We ran ωB97M(2) with measured sublimation enthalpies on the reaction WCl6(g) + 3 H2O(g) → W(s) + 3/2 O2(g) + 6 HCl(g) (remark: the same calculation in ωB97M-V missed its lab check) and found that its reaction enthalpy at 298 K is 7.64 eV. When the reaction NiCp2(g) + 1/3 (CH3)2NNH2(g) → Ni(s) + 2 CpH(g) + 2/3 HCN(g) is calculated with ωB97M-V with measured sublimation enthalpies (remark: this method missed its lab check), the reaction enthalpy at 298 K is -0.04 eV. When the reaction 1/8 [Al(N(CH3)2)3]2(g) + Cu(P(CH3)3)Cp(g) + 1/4 H2(g) → Cu(s) + 1/4 Al(N(CH3)2)2Cp(g) + 3/4 CpH(g) + P(CH3)3(g) + 1/4 CH3NCH2(g) is calculated with ωB97M-V with measured sublimation enthalpies (remark: this method missed its lab check), the reaction enthalpy at 298 K is 0.32 eV. We ran ωB97M(2) with measured sublimation enthalpies on the reaction Ru(acac)2(CO)2(g) → Ru(s) + 6 CH2CO(g) + H2(g) (acac: acetylacetonate) (remark: the same calculation in ωB97M-V missed its lab check) and found that its reaction enthalpy at 298 K is 8.62 eV. When the reaction Pt(MeCp)(CH3)3(g) + 9 NH3(g) → Pt(s) + 9 HCN(g) + 17 H2(g) is calculated with CCSD(T) with measured sublimation enthalpies, the reaction enthalpy at 298 K is 14.59 eV. When the reaction Ti(N(CH3)2)4(g) + 2/3 Si3H8(g) → TiSi2(s) + 2 HN(CH3)2(g) + 2 CH3NCH2(g) + 8/3 H2(g) is calculated with ωB97M-V with measured sublimation enthalpies and rev-vdW-DF2's formation energy of the solid (remark: this method missed its lab check), the reaction enthalpy at 298 K is 0.97 eV.